Calculated properties

We ran DFT (r2SCAN) on AlAuMg2 (P63/mmc) and found that its interband ε2 (3 eV) is 21 and its interband ε2 (5 eV) is 3.9.

When BiPd8Mg2 (C2/m) is calculated with DFT (r2SCAN), the interband ε2 (3 eV) is 10 and the interband ε2 (5 eV) is 6.0.

We ran DFT (r2SCAN) on Mo5B3 (I4/mcm) and found that its interband ε2 (3 eV) is 18 and its interband ε2 (5 eV) is 16.

We ran DFT (r2SCAN) on CuPdLaSi2 (I-4m2) and found that its interband ε2 (0.5 eV) is 22, its interband ε2 (0.75 eV) is 27, its interband ε2 (1 eV) is 20, its interband ε2 (1.25 eV) is 12, its interband ε2 (1.5 eV) is 14 and its interband ε2 (2 eV) is 11.

We ran DFT (r2SCAN) on Cr (Im-3m) and found that its interband ε2 (3 eV) is 23 and its interband ε2 (5 eV) is 13.

When InZnCa3 (Cmcm) is calculated with DFT (r2SCAN), the interband ε2 (0.5 eV) is 69, the interband ε2 (0.75 eV) is 44, the interband ε2 (1 eV) is 30, the interband ε2 (1.25 eV) is 23, the interband ε2 (1.5 eV) is 15 and the interband ε2 (2 eV) is 6.3.

We ran DFT (r2SCAN) on MgCu5In2 (P4/mmm) and found that its interband ε2 (3 eV) is 15 and its interband ε2 (5 eV) is 5.3.

When W4V3Ti (Pmmm) is calculated with DFT (r2SCAN), the interband ε2 (3 eV) is 20 and the interband ε2 (5 eV) is 21.